With r2SCAN, we obtain for Ga_Sn (site 3 of 3) in Sn3Pb5S4Se4 in Pmm2 (on 1 of 6 sublattice sites) a substitutional energy of 0.45 eV. With r2SCAN, we obtain for In_Bi in a sheet of BiPd5Se2 (on 1 of 4 sublattice sites) (remark: doubtful) a substitutional energy of -1.31 eV. Calculations on Li_Mg in CuMgCa in P21/c (on 1 of 8 sublattice sites) with HSE06 yield a substitutional energy of 0.18 eV. With r2SCAN+rVV10, we obtain for Pd substituting for Ni (5-fold site) in TiNi2Si3 in I4/mmm (1 in 16) (remark: doubtful: it includes the strain energy of another functional's geometry) a substitutional energy of 0.98 eV. Calculations on Bi_S (site 2 of 2) in Cd2SSe in Pmm2 (on 1 of 6 sublattice sites) with PBEsol yield a substitutional energy of 2.73 eV. With HSE06, we obtain for Sb substituting for Mg in MgCN2 in P63/mmc (1 in 18) (remark: doubtful: it includes the strain energy of another functional's geometry) a substitutional energy of 6.63 eV. Calculations on Ge_In (site 4 of 4) in BiSnAu3In4 in P3m1 (on 1 of 16 sublattice sites) with HSE06 yield a substitutional energy of 0.71 eV. Calculations on Se substituting for F in SrAuF4 in I4/mcm (1 in 16) with PBEsol yield a substitutional energy of 3.06 eV.